Crystal	Symmetry	System	Method	Remark	Result
Al₇As₃Sb₄	R3m	Se dopant on an As site (site 2 of 3), 1 in 12	r2SCAN	-	a-axis length 4.233 Å; cell parameter along the c axis 72.05 Å; average of the 4 shortest interatomic distances from the doping site 2.621 Å; per-atom volume change ΔV/V0 0.192 %
GeO2	Pna21	(010) surface, 14.3 Å film	HSEsol	doubtful: it includes the strain energy of another functional's geometry	γ_surf 1.6 J/m^2
PdRhCa₂	Fm-3m	-	OFR2	-	DOS near EF (about ±0.4 eV) 0.415 states/eV per atom
Hf3TaRu2	P4/mmm	-	HSE06	-	DOS near EF (about ±0.4 eV) 0.484 states/eV per atom
half-Heusler RuVSb	-	Mn dopant on a Ru site, 1 in 8	SCAN	doubtful: it includes the strain energy of another functional's geometry	substitutional energy 1.1 eV
Al₄Ni₂PtRu	P4mm	-	HISS	-	DOS near EF (about ±0.4 eV) 0.248 states/eV per atom
hexagonal GaYO₃	P6₃cm	Sc dopant on an Y site (site 1 of 2), 1 in 6	HSE12	-	calculated widest gap in the density of states around EF 5.285 eV; calculated HOMO-LUMO energy gap ΔEHL 5.285 eV
(100) ZnAcPO surface	P4/nmm	14.3 Å film	HISS	-	CBM depth below vacuum 2.3 eV
ordered MoAs₀.₇₅P₀.₂₅	Pm	-	PBEsol	-	DOS near EF (about ±0.4 eV) 0.631 states/eV per atom
Sc2Pd8Te	P4/mmm	-	r2SCAN+D3(BJ)+SOC	-	DOS near EF (about ±0.4 eV) 0.295 states/eV per atom
Pb4Cd2S3Se3	C2/m	(010) surface, 18.5 Å film	HSE06	doubtful: it includes the strain energy of another functional's geometry	γ_surf 0.3 J/m^2
CrZrVHfN₄	Pmm2	-	HISS	-	calculated electronic band gap 0.0 eV
RhNbZr₂	P4/mmm	Ir dopant on a Rh site, 1 in 8	HSE06	-	substitutional energy -0.1 eV
Ta₂BaNaO₆	C2/m	N dopant on an O site (site 2 of 2), 1 in 18	r2SCAN	-	substitutional energy 2.7 eV
SnGe₃Si₃	R3m	-	r2SCAN	-	C33 163.8 GPa; C44 46.65 GPa; VRH Poisson's ratio 0.220; calculated Vickers hardness (empirical relation) 7.656 GPa
Sn₃Ge₄SeTe₆	R3m	-	HSE06	-	calculated widest gap in the density of states around EF 0.412 eV; calculated HOMO-LUMO energy gap ΔEHL 0.412 eV